{"compound": "Rb₂MnSbF₆", "space_group": "#139", "system": "121Sb Mössbauer spectrum", "method": "DFT-r2SCAN", "δ(Sb) relative to InSb [mm/s]": -8.51, "Mössbauer quadrupole coupling of antimony [mm/s]": 33.47, "Sb-site V_zz [×10²¹ V/m²]": -76.3, "quadrupole asymmetry parameter for antimony": 0.00}
{"compound": "V₅Sb₄", "space_group": "#87", "system": "121Sb Mössbauer spectrum", "method": "DFT-r2SCAN", "δ(Sb) relative to InSb [mm/s]": 0.53, "Mössbauer quadrupole coupling of antimony [mm/s]": 6.84, "Sb-site V_zz [×10²¹ V/m²]": -15.6, "quadrupole asymmetry parameter for antimony": 0.00}